Calculated properties

AlCl3 adsorbed on α-cristobalite SiO2(101) with 4.9 OCH3 per nm², coverage 0.61 per nm², intact; HSE06-D3//r2SCAN+rVV10 (remark: not checked against measurements; counts from the monomer, though the vapour can be largely dimers; at best metastable, as a reacted form is lower in r2SCAN+rVV10); adsorption energy (negative if bound) -1.63 eV